DFT results

the product complex of the gas-phase ligand exchange ScCp3 + AlCl3 → ScCp2Cl + AlCpCl2 (spin singlet) was studied in ωB97X-D3(BJ), where its Sc-C distance (bond that the reaction breaks) equals 4.85 Å, its Sc-C Mayer bond order (bond that the reaction breaks) equals 0.00, its Al-Cl distance (bond that the reaction breaks) equals 2.29 Å, its Al-Cl Mayer bond order (bond that the reaction breaks) equals 0.63, its Sc-Cl distance (bond that the reaction forms) equals 2.57 Å and its Sc-Cl Mayer bond order (bond that the reaction forms) equals 0.56.